compound; space group; case; theory; result
Fe₂ScO₅B; Pbam; -; r²SCAN+U; "300 K effective density of valence-band states NV 5.6e+20 cm⁻³; VB1–VB2 splitting in the spin channel of the VBM 0.00 eV; splitting between the highest spin-up and highest spin-down valence states 0.16 eV"
Pd₂Sc₇TeSe; Imm2; -; r²SCAN; "average Bader volume of Sc 14.1 Å3; average Bader volume of Pd 36.2 Å3; average Bader volume of Te 36.8 Å3; average Bader volume of Se 29.7 Å3"
BiLa₄PSe₂; P2/m; -; r²SCAN+rVV10; "nearest-neighbour bond length d(La–P) 3.03 Å; nearest-neighbour bond length d(La–Se) 3.04 Å; nearest-neighbour bond length d(La–Bi) 3.18 Å"
ordered ZrGa₀.₅Al₂.₅; Pbam; -; r²SCAN; ρ × λ (worst axis) 11.4 ×10⁻¹⁶ Ω m²
CoVSrAs₂; I4̄m2; -; r²SCAN; theoretical band gap of the insulating spin channel 0.33 eV
EuLiAs; Pnma; -; r²SCAN; "electric field gradient (EFG) Vzz at lithium nuclei -0.05 ×10²¹ V/m²; EFG asymmetry parameter η at the Li site 0.79; abs(CQ) for Li 0.046 MHz; highest Li NQR frequency 0.025 MHz; electric field gradient (EFG) Vzz at europium nuclei 6.20 ×10²¹ V/m²; EFG asymmetry parameter η at the Eu site 0.10"
Hf5Co2Ir; I4/mcm; 193Ir Mössbauer spectrum; r²SCAN; chemical isomer shift of Ir relative to iridium metal 2.47 mm/s
Sn₃AlPt₄Ca₂; P4̄m2; -; r²SCAN; "unscreened free-carrier plasma energy ħω_p 4.65 eV; lowest bare plasma energy over all polarisations 2.69 eV; lowest plasmon excitation energy 12.83 eV; plasmonic figure of merit −ε′/ε″ at 633 nm 1.0; absorptance averaged over the solar spectrum in the opaque limit 34 %; fraction of daylight transmitted by a 10-nm-thick film 44 %"
PuCuRbTe₃; Cmcm; -; r²SCAN+rVV10; magnitude of the Pu spin magnetic moment with spin-orbit coupling 4.34 μB
TiIn₃Y₃Te₈; R3̄m; -; r²SCAN+rVV10; bulk modulus 30.4 GPa
MnVO4; Pc; -; r²SCAN+U; "magnetic moment at the Mn site 3.31 μB; magnetic moment at the V site 0.18 μB"
W2SeS3; P-6m2; -; r²SCAN+rVV10; "C11 243 GPa; C12 54.7 GPa; C13 10.4 GPa; C33 49.2 GPa; C44 15.9 GPa"
LaAs₅; P2₁/m; -; r²SCAN; "first-order pressure coefficient of the electronic gap 0.4 meV/GPa; theoretical dE_g/d ln V -0.02 eV; bulk modulus 48.7 GPa"
FeSn₂C₆N₆; P3̄; -; r²SCAN+rVV10; "C11 58.7 GPa; C12 10.0 GPa; C13 15.9 GPa; C33 24.6 GPa; C44 25.4 GPa; C14 14.7 GPa"
SrAsF₅; Pbcm; -; r²SCAN shifted to the HSE06 gap; "absorption threshold for vertical transitions at α = 1 μm⁻¹ 7.05 eV; theoretical E_onset − Eg 0.21 eV; absorption threshold for vertical transitions at α = 10 μm⁻¹ 7.18 eV; α_dir(589 nm) 0.00 per μm; limiting efficiency of a 0.5-micrometre-thick solar cell based on the direct absorption spectrum 0.0 %"
GaY₆Se₅; C2/m; -; r²SCAN; ΔEf -1.87 eV atom⁻¹